hexagonal bismuth tribromide (BiBr$_3$) (#176) / HSE06+D3 / formation energy per atom: -0.71 eV per atom [experiment: BiBr3 (P21/c): formation enthalpy -66 kcal/mol, or -0.716 eV/atom (298 K)]